Q: What does r²SCAN give for tetragonal Hf2La3N5 (I4/mmm, No. 139)?
A: The atomic volume is 16.9 Å³ per atom.

Q: What does r²SCAN give for β-silylpotassium (Pnma, No. 62)?
A: The magnetization M is 0.00 μB per atom.